Simulation summary

amorphous HfO2 with 6.7 F atoms/nm², surface Hf atom (bonded to 6 O, and to Cl of the adsorbate; 3.9 Å below the adsorbate-free surface's top heavy atom) beside intact adsorbed ZrCl4, θ = 0.84 nm⁻²; PBEsol ΔSCF on r2SCAN+rVV10 geometries (remark: its lab check passed, but had no case like this; one small patch, and a learned potential made the glass; the surface is metastable, as it has a lower form; its calibration, in a metal, may not carry over; a bond of the surface opens; less sure for a transition metal in a compound); core-level Hf 4f7/2 binding energy (from the vacuum level of the adsorbate-free surface, calibrated to one measured line) 22.06 eV